DFT results

With r²SCAN, we obtain for AsCoFe (space group #189) a B$_0$ of 161 GPa.
Calculations on Hf3FeCo2N (space group P4mm) with r²SCAN yield a B$_0$ of 166 GPa.